Calculated properties

Compound & Symmetry & Method & net magnetic moment μ [μB per atom] \\
\hline
rhombohedral Sb$_{2}$As$_{2}$Se$_{3}$ & R$\bar{3}$m & r2SCAN+D4 & 0.0 \\